DFT results

formula	case	theory	remark	shift on doping of the fourth-lowest level into which the valence band edge splits (minority spin) [eV]	spectral weight of the fourth-lowest level into which the valence band edge splits (minority spin) [%]
InAlP2 (P-4m2) with Ge on 1.56% of the P sites (3.4×10²⁰ cm⁻³)	ordered alloy, periodic array of neutral dopants, at the undoped r2SCAN lattice, no spin-orbit coupling	r2SCAN meta-GGA	not checked against measurements	0.570	12